Calculated properties

At the r²SCAN+rVV10 level, Cd14GeTe16 in Pmm2 shows a net magnetization of 0.0 μ_B/atom.